First-principles data

According to PBEsol on r2SCAN+rVV10 geometries, a freestanding HfO2 membrane with (101) faces and 8 cation layers, derived from the polar oIII polymorph (Pca2_1) (polar axis [001], clean surfaces, cell relaxed in plane, unrelaxed areas, surfaces named by the polarization before relaxation) (remark: not checked against measurements) has a ΔE_bulk of the parent phase relative to the m-phase (P21/c) of 60.0 meV per cation.